Calculated properties

InGaZnO4 in the amorphous phase, O atom (neighbours Ga at 1.82 Å (which has 4 O), In at 2.10 Å (4 O), In at 2.11 Å (6 O)), sample 7, generated by quenching, no defect introduced, smeared by 1 eV, energy axis anchored to the peak position measured for ZnO; r²SCAN with half a core hole (remark: such values missed their lab check; a learned potential made the glass); O K-edge XANES onset energy at σ = 0.25 Mb 532.01 eV; O K-edge XAS centroid (528–548 eV) 538.70 eV; oxygen K-edge absorption peak energy (1st of 4 peaks) 533.9 eV; energy of the 2nd of 4 peaks in the O K-edge XANES 537.1 eV; O K-edge XANES peak position (peak 3 of 4) 538.8 eV; O K-edge NEXAFS peak position (4th of 4) 545.5 eV